DFT results

transition-state theory on optB88-vdW//r2SCAN+rVV10 gives tricarbonyl(trimethylenemethane)ruthenium adsorbed on a full inhibitor layer of 3-hexyne (bound by hexyne → C6H9* + ½ H2; 3.4 per nm²) on clean (110) surface of tungsten (1.48 nm² slab cell, gas phase at 10 Pa) (remark: not checked against measurements; with estimated vibrations) a log10 of the equilibrium fractional coverage of the molecular (non-dissociated) precursor state at 250 °C, ignoring its reactions of -8.7.
DD-PBE0 predicts that V_O in a-In-Ga-Zn-O (In:Ga:Zn = 2:1:3) (mean across samples, E$_{F}$ at CBM, reservoir ½O$_{2}$) (remark: a learned potential made the glass; not checked against measurements) has a ΔE$_{f}$ of the most stable configuration among the sites, q = +2 of 2.27 eV and a ΔE$_{f}$ of the most stable configuration among the sites, q = 0 of 2.51 eV.
PBE0-D3(BJ) predicts that the gas-phase reaction Zr(OMe)4(NCMe) → Zr(OMe)4 + MeCN (NCMe: acetonitrile) (remark: not checked against measurements) has a bond strength as the dissociation enthalpy at T = 298 K of 24.6 kJ/mol and a reaction entropy change at 298 K, 1 bar of 123 J/(mol K).
rev-vdW-DF2 on r2SCAN+rVV10 geometries predicts that the reaction Al-O + H2O → Al-OH + H-O of one molecule with one Al-O bond in glassy Zr$_{2}$Al$_{2}$O$_{7}$ (for cleavage of one typical Al–O bond of length 1.82 Å, Al center bound to 5 O, departing O bound to 1 Al and 2 Zr, angles at O of 108° and 136° to the bond) (remark: the same calculation in r2SCAN+rVV10 missed its lab check on reaction energies; a learned potential made the glass; other bonds change too; the search is unsure in glasses with a metal; the attacked bond doesn't fully break) has a reaction energy ΔE referenced to the isolated molecule and the bare glass, negative if favorable of 0.94 eV.
ωB97X-D3(BJ) gives gaseous Zn(OtBu) (name: (tert-butoxo)zinc) a ZPVE of 3.412 eV.
harmonic transition-state theory on r2SCAN+rVV10//rev-vdW-DF2 predicts that the H-transfer step from adsorbed CH$_{3}$NC to the Mo(110) surface, CH$_{3}$NC* → CH$_{2}$NC* + H* (remark: the same calculation in rev-vdW-DF2 missed its lab check on barriers) has a log10 of the forward rate coefficient in s⁻¹ at 200 °C of 3.5, a log10 of the forward rate coefficient in s⁻¹ at 300 °C of 5.1, a log10 of the forward rate coefficient in s⁻¹ at 400 °C of 6.3 and a log10 of the site-normalized backward rate constant in s⁻¹ at unit coverages, 300 °C of 4.3.
r2SCAN predicts that Ni on Al's site at the antiphase boundary on (110) in AlIr (Pm-3m, No. 221) (R = 1/2[1-11], after in-plane sliding away from the ideal structure) has a Bader charge of Ni at the site nearest the fault plane of 0.24 e, a d$_{min}$(Ni–X) at the site nearest the fault plane, X = any neighboring atom of 2.536 Å, a Q$_{Bader}$(Ni), far from the fault of 0.31 e, a nearest-neighbor distance of Ni far from the fault of 2.602 Å and a V$_{rel}$ (far from the fault) of -2.2 Å^3.
one-shot HSE06 on r2SCAN+rVV10 orbitals and geometries predicts that a substrate-free ZrO$_{2}$ film with a thickness of 8 cation layers, cut parallel to the (101) plane of the polar Pca21 crystal (bulk P ∥ c, 1 HCl/face taken up in a 37 Å² cell, P+ and P− faces as cut) (remark: not checked against measurements; the film left that phase as it relaxed, and what it became depends on the search; sensitive to the arrangement of H; the k-mesh can miss a band edge) has an ionization potential of the positively poled surface of 8.52 eV, an ionization energy (IE) at the face with negative polarization charge of 7.73 eV, an EA (positive polar face) of 3.14 eV, an electron affinity χ of the negatively poled surface of 2.34 eV and a calculated band gap E$_{g}$ (counting any surface states) of 5.38 eV.
ωB97M-V//ωB97X-D3(BJ) gives bond cleavage in gaseous RuO$_{3}$F⁻ yielding RuO$_{3}$⁻ and a neutral F atom (remark: not checked against measurements; unsure, as CCSD(T) disagrees) a dissociation energy at 0 K of 3.38 eV.
ωB97M-V//ωB97X-D3(BJ) predicts that the gas-phase unimolecular decomposition of the ZrCl$_{3}$I cation to ZrCl$_{2}$I + Cl⁺ (remark: not checked against measurements) has a dissociation energy at 0 K of 8.04 eV.
r2SCAN gives interstitial Pt in α-quartz SiO2 (P3221) (net spin 0 μB at charge 0 and 1 μB at charge -1) (remark: one charge is never the lowest (negative U); this method missed its lab check) a trap level E$_{t}$ − E$_{v}$ (0/-) of 5.42 eV and a trap depth E$_{c}$ − E$_{t}$ (0/-) of 1.19 eV.
ωB97M-V/SMD//B3LYP-D4 gives the third transition state in the aqueous cleavage of the Si-Si bond of SiH2(OH)-Si(SiH3)2GeH3 (a cluster model of SiGe) by F⁻ (3 further explicit waters, etchant at 1 mol/L, associative path; at this point: H transfer) an intrinsic atomic orbital (IAO) charge on the Si center of 1.42 e and a q$_{IAO}$(leaving Si) of -0.30 e.
optB88-vdW//rev-vdW-DF2 predicts that the reaction Ni(cyclo[C(CHCH3)CHCHCHCH])* → Ni* + cyclo[C(CHCH3)CHCHCHCH]* on Ni-terminated δ-Ni2Si(100) (axes b < a < c) (remark: this method puts whole depositions too far uphill) has a reaction energy with each species adsorbed separately of 0.52 eV.
r2SCAN + T-matrix and Boltzmann transport predicts that an interstitial arsenic atom in bixbyite diindium trioxide (1×10²⁰ cm⁻³ of defects in the +3 charge state, neglecting phonon-carrier scattering) (remark: this method missed its lab check on dopants that give free carriers; the defect's scattering is probably a little low; rough, as an atom is too loosely held to be harmonic) has an average phonon-defect relaxation rate 1/τ at 0.5 THz, force-constant change only of 12 ns⁻¹, an average phonon-defect relaxation rate 1/τ at 1 THz, force-constant change only of 410 ns⁻¹, an average phonon-defect relaxation rate 1/τ at 1.5 THz, force-constant change only of 93 ns⁻¹, an average phonon-defect relaxation rate 1/τ at 2 THz, force-constant change only of 130 ns⁻¹, an average phonon-defect relaxation rate 1/τ at 3 THz, force-constant change only of 150 ns⁻¹ and an average phonon-defect relaxation rate 1/τ at 4 THz, force-constant change only of 140 ns⁻¹.
PBE0-D3(BJ)//ωB97X-D3(BJ) gives the reactant complex of the gas-phase reaction Ru(EtCp)(dmpd) + Si(OH)(NH2)3 → Ru(OSi(NH2)3)(EtCp) + Hdmpd (singlet; second reactant: a molecular model of a silanol on nitride; surface modeled: silicon nitride; Hdmpd: 2,4-dimethyl-1,3-pentadiene, dmpd: 2,4-dimethylpentadienyl) (remark: not checked against measurements) a 298 K enthalpy referenced to the isolated reactants of -36.7 kJ/mol.
PBEsol on r2SCAN geometries gives titanium vacancy in amorphous TiSi (averaged over sites) (remark: not checked against measurements; a learned potential made the glass; sites were chosen for an easy hop of the host's atom) a barrier for a nearby titanium atom to jump into the vacant site of 0.89 eV.
r2SCAN predicts that the 14 O atoms (those within 4 Å of the defect) at an O vacancy holding one H (charge +1; as H on metal; the missing O was bonded to 1 In and 3 Zn; nearest metals Zn at 1.9 Å, Zn at 2.0 Å, In at 2.3 Å, Zn at 2.4 Å and Zn at 3.1 Å) in amorphous indium zinc oxide with an atomic In:Zn ratio of 1:3 (remark: not checked against measurements; a learned potential made the glass; without the cell's charged background, about 0.2 eV higher per unit of positive charge) has a mean O 1s ΔBE (initial state, same atoms, defective minus defect-free) of 0.15 eV.
PBEsol predicts that tetragonal ZrO$_{2}$ in P42/nmc with Al at 6.25% and Gd at 6.25% of the cation sites and O vacancies at 3.12% of the O sites for charge neutrality (no applied stress, one SQS realization with cell contents Zr$_{28}$Al$_{2}$Gd$_{2}$O$_{62}$) (remark: the same calculation in r2SCAN+rVV10 missed its lab check) has an average clamped static dielectric constant of 35.2, a lowest principal static dielectric constant at constant strain of 30.1, an intermediate principal static dielectric constant at constant strain of 32.2 and an ε$_{max}$^S (static, largest principal value) of 43.3.
ωB97M-V/SMD//B3LYP-D4 with no outer waters gives the aqueous conversion of [Co(HPO4)(H2O)5] (octahedral, quartet, ligand bound by 1 phosphoryl O, protonated at phosphoryl O) to [Co(HPO4)(H2O)4] (square pyramidal, quartet, ligand bound by 1 phosphoryl O, protonated at phosphoryl O) (balanced by liquid water; ligand, in any protonation state: phosphate) (remark: not checked against measurements; a structure keeps a stray imaginary mode) a standard-state Gibbs free energy change (25 °C) of 18.2 kJ/mol.
PBEsol on HSE06 geometries predicts that Li on Zn's site next to a vacancy of Zn in wurtzite ZnO (P63mc) (charge -2, spin 1/2, about C1 symmetry, nucleus: Li with 4 O at 1.92 to 1.98 Å, part of the defect, 1.98 Å from the atom with the most spin) has an isotropic HFCC of ⁷Li of -2.39 MHz, a lithium-7 axial hyperfine parameter (A∥ − a$_{iso}$)/2 of 1.81 MHz, a quadrupole coupling constant χ(⁷Li) of -0.08 MHz and a site spin magnetisation (Voronoi-cell integration) of -0.002 electrons.
a mean-field microkinetic model on rev-vdW-DF2 (worse than guessing on published processes) predicts that thermal ALD of TiAl on Al-terminated γ-TiAl(110) from Ti(N(CH3)2)4, then AlH(CH3)2 (doses: 10 Pa for 2 s then 100 Pa for 10 s, with 5 s purges) (remark: this model missed its lab check; the model has no sink for the precursor's carbon, so any that stays limits growth; some by-products' volatility is assumed; saturation is unsure, as dense layers rebuild the surface; self-limited growth, off the film's composition, with solid TiN favoured) has a net Al growth per cycle at 200 °C of 2.9 atoms/nm² and a net Ti growth per cycle at 200 °C of 1.4 atoms/nm².
rev-vdW-DF2 gives CHCHCHC on Al-terminated θ-CuAl$_{2}$(001) (remark: this method missed its lab check) a formation energy (reference species: CH$_{4}$(g), H$_{2}$(g)) of 4.71 eV.
HSE06+rVV10 on r2SCAN+rVV10 geometries gives Co on free-standing pristine graphene under +2% biaxial strain (tensile) (remark: not checked against measurements; assumes that the spin changes freely) a through-plane migration barrier across the sheet from the landing site of 7.26 eV.
r2SCAN+rVV10 predicts that a free-standing (-111) film of 6 cation layers cut from monoclinic (P21/c) Hf0.5Zr0.5O2 (Hf and Zr in alternate planes, bare) (remark: not checked against measurements; the k-mesh can miss a band edge) has an ionisation energy I (mean of top and bottom faces) of 6.83 eV, an electron affinity referenced to the mean vacuum level of the two surfaces of 2.88 eV and a calculated band gap E$_{g}$ (counting any surface states) of 3.95 eV.